{"compound": "Si3Ge2C3", "space_group": "Cmm2", "method": "GFN1-xTB (tight binding)", "highest phonon frequency at q = 0 for the cell used in the calculation [1/cm]": 625.0}